crystal, symmetry, system, method, remark, result
rhombohedral Ge7Si3, R3m, -, DFT (PBEsol), -, min. optical phonon freq. at Γ (imag. as negative) 50.29 cm-1
monoclinic lutetium zirconium germanide (LuZrGe4), Pm, -, DFT (PBEsol), doubtful: it relaxed to a cell whose proportions differ from the given one's by over 8%, min. optical phonon freq. at Γ (imag. as negative) 93.04 cm-1
tetragonal ZnCN2, I-42d, -1.5% uniaxial strain along [110], DFT (r2SCAN), -, "min. optical phonon freq. at Γ (imag. as negative) 56.80 cm-1; average electronic part of the relative permittivity 3.487; n_avg (long-wavelength limit, mean over directions) 1.867"
orthorhombic HgO, -, -2% biaxial strain in the (001) plane, HSE06+D3, -, min. optical phonon freq. at Γ (imag. as negative) 35.89 cm-1
tetragonal barium vanadium nickel arsenide (BaVNiAs2), I-4m2, -, SevenNet-0 (machine-learned potential), -, min. optical phonon freq. at Γ (imag. as negative) 69.57 cm-1
rhombohedral Ga4CdAs4S, R3m, -, DFT (r2SCAN), -, min. optical phonon freq. at Γ (imag. as negative) 38.59 cm-1; lattice thermal conductivity (κxx + κyy + κzz)/3 at room temperature 16.06 W/m·K; lattice thermal conductivity perpendicular to the c axis at room temperature 19.53 W/m·K; mean κ_lat of the monoisotopic crystal at room temperature 16.45 W/m·K
trigonal bismuth gallium aluminum arsenide (BiGa2Al3As6), P3m1, on the lattice of InGa2Al3As6, DFT (PBEsol), -, min. optical phonon freq. at Γ (imag. as negative) -33.72 cm-1
trigonal calcium yttrium zinc germanide (CaYZn2Ge2), P-3m1, -, DFT (PBEsol), -, min. optical phonon freq. at Γ (imag. as negative) 74.12 cm-1
Ti4NbC4, I4/m, -, MACE-MPA-0 (machine-learned potential), -, min. optical phonon freq. at Γ (imag. as negative) 166.5 cm-1
orthorhombic LiHTe, Ama2, -, PBE0, -, min. optical phonon freq. at Γ (imag. as negative) 57.16 cm-1
cubic intermetallic RuCuZn2, Fm-3m, -, DFT (PBEsol), -, min. optical phonon freq. at Γ (imag. as negative) 167.0 cm-1; electron-phonon mass enhancement parameter λ 0.126; electron MFP at room temperature 22.92 nm
tetragonal SiGe7, P-4m2, -1% uniaxial strain along [110], Tersoff (force field), -, min. optical phonon freq. at Γ (imag. as negative) 100.2 cm-1
Sn3ZnO4, Amm2, -3% biaxial strain in the (001) plane, r²SCAN+D3(BJ), -, min. optical phonon freq. at Γ (imag. as negative) 77.66 cm-1
hexagonal intermetallic ZrPtAl, P-62m, -, SevenNet-0 (machine-learned potential), -, min. optical phonon freq. at Γ (imag. as negative) 49.58 cm-1
rhombohedral Hg3MgS2Te2, R3m, "+2% biaxial strain in the (0001) plane, other dimensions held", DFT (PBEsol), -, min. optical phonon freq. at Γ (imag. as negative) 18.56 cm-1
tetragonal intermetallic NbCoGa2, P4/mmm, -1% uniaxial strain along [100], DFT (r2SCAN), -, min. optical phonon freq. at Γ (imag. as negative) 114.9 cm-1
hexagonal calcium aluminum germanide (Ca2Al3Ge), P-6m2, -, DFT (PBEsol), -, min. optical phonon freq. at Γ (imag. as negative) -58.33 cm-1
VCu, P4/mmm, on the lattice of VPt, DFT (PBEsol), -, min. optical phonon freq. at Γ (imag. as negative) 175.5 cm-1
orthorhombic intermetallic PtPdAgZn, Pmmm, -, PET-OMAD-S (machine-learned potential), -, min. optical phonon freq. at Γ (imag. as negative) 91.02 cm-1
LiYPdSi, F-43m, -, BEEF-vdW, -, min. optical phonon freq. at Γ (imag. as negative) 155.4 cm-1
orthorhombic AlIn3PSb3, Amm2, -, hybrid DFT (HSE06), -, min. optical phonon freq. at Γ (imag. as negative) 39.00 cm-1
TiCu5, Cmmm, -, EAM (force field), doubtful: it relaxed to a cell whose proportions differ from the given one's by over 8%, min. optical phonon freq. at Γ (imag. as negative) 90.81 cm-1
MgSnO3, P21/m, -, rVV10, -, min. optical phonon freq. at Γ (imag. as negative) 83.41 cm-1
cubic intermetallic MnCu4In, F-43m, +3% uniaxial strain along [110], PET-OMat-S (machine-learned potential), -, min. optical phonon freq. at Γ (imag. as negative) 59.84 cm-1
tetragonal yttrium rhodium silicide (YRhSi), P4/nmm, -, hybrid DFT (HSE06), -, min. optical phonon freq. at Γ (imag. as negative) 131.2 cm-1
Ruddlesden-Popper ZrBa2O4, I4/mmm, -, DFT (r2SCAN), -, "min. optical phonon freq. at Γ (imag. as negative) 82.55 cm-1; average electronic part of the relative permittivity 4.152; n_avg (long-wavelength limit, mean over directions) 2.038; birefringence n∥ − n⊥ relative to the optic axis 0.033"
hexagonal titanium telluride (TiTe2), P6_3/mmc, -, rVV10, -, min. optical phonon freq. at Γ (imag. as negative) 24.61 cm-1
orthorhombic intermetallic CaLaPdZn2, Imm2, "+2.4% biaxial strain in the (100) plane, other dimensions held", hybrid DFT (HSE06), -, min. optical phonon freq. at Γ (imag. as negative) 69.37 cm-1
cubic intermetallic VNi2Ga, Fm-3m, -, N12, -, min. optical phonon freq. at Γ (imag. as negative) 142.6 cm-1
V2MoCr, F-43m, "+3% biaxial strain in the (001) plane, other dimensions held", PET-OMat-S (machine-learned potential), -, min. optical phonon freq. at Γ (imag. as negative) 202.4 cm-1
tetragonal intermetallic HfAl2Mn3, P4/mmm, -, DFT (PBEsol), doubtful: it relaxed to a cell whose proportions differ from the given one's by over 8%, min. optical phonon freq. at Γ (imag. as negative) 119.7 cm-1
rhombohedral yttrium titanium nitride (YTiN2), R-3m, -, hybrid DFT (HSE06), -, min. optical phonon freq. at Γ (imag. as negative) 174.7 cm-1